Calculated properties

- Ag1 Co1 Cu1 Ti1 in P4mm, #99, under 2 GPa: r2SCAN cell volume per atom 13.6 Å³/atom
- Ni2 Si3 in P6<sub>3</sub>/mmc, #194: LDA cell volume per atom 12.5 Å³/atom
- Al3 In1 P1 Sb3 in R3m, #160, -2% axial strain in the [11-20] direction: PBEsol (remark: without LO-TO splitting) highest-frequency Γ mode without LO–TO splitting 418 1/cm
- Cu1 F2 Li1 in R-3m, #166: DD-r2SCANH calculated bandgap energy 4.59 eV
- Cl6 Po1 Rb2 in I4/m, #87: LDA cell volume per atom 28.0 Å³/atom
- Cd1 Ge1 P2 in P-4m2, #115, constrained to the ZnGeP<sub>2</sub> lattice: r2SCAN mean nearest-neighbour (NN) spacing 2.313 Å, mean distance d<sub>avg</sub> of the 4 nearest atoms from the Cd site 2.411 Å
- C4 Ge1 Si3 Sn2 in P3m1, #156, +1% axial strain in the [11-20] direction: PBEsol mean density of states in a window of roughly ±0.2 eV centred on E<sub>F</sub> 0.109 states/eV per atom, strain energy E<sub>s</sub> 0.995 meV atom⁻¹, uniaxial stress (tension positive) 2.243 GPa
- In1 Ni3 in Pm-3m, #221, -1% axial strain in the [110] direction: LDA net spin moment 0.15 Bohr magnetons per atom
- Ga3 In1 Sb5 V1 in R3m, #160: r2SCAN density 5.380 g/cm3, mean nearest-neighbour (NN) spacing 2.681 Å, length of lattice vector a 4.398 Å, length of lattice vector c 54.37 Å, mean distance d<sub>avg</sub> of the 4 nearest atoms from the V site 2.694 Å
- BaSr3Sn4O12 in P4/mmm: PBEsol (remark: without LO-TO splitting) highest-frequency Γ mode without LO–TO splitting 772 1/cm
- B2 Ge1 Mg1 N4 in I-42m, #121: HISS calculated direct gap E<sub>g</sub>,dir 5.273 eV
- Be2 Li1 Na3 S4 in Cm, #8: PBEsol polycrystalline shear modulus in the Voigt-Reuss-Hill approximation 11.48 GPa, Hill-averaged Young's modulus 31.51 GPa, Γ-point frequency of the computational cell's topmost phonon branch 583.9 1/cm, mixing enthalpy with respect to Ibam Na<sub>2</sub>BeS<sub>2</sub> and Ibam Li<sub>2</sub>BeS<sub>2</sub> 15.29 meV atom⁻¹, Poisson's ratio (Voigt–Reuss–Hill average) 0.372, longitudinal wave speed c<sub>L</sub> in a polycrystal 5.147 km s⁻¹